Calculated properties

Compound & Symmetry & Theory & Remark & Energy of mixing from BiTe2Cl4 and BiSe2Cl4 in the P-1 structure [meV/atom] \\
\hline
Bi$_2$Cl$_8$Se$_3$Te & P1, No. 1 & vdW-DF-cx & doubtful: it includes the strain energy of another functional's geometry & -10.14 \\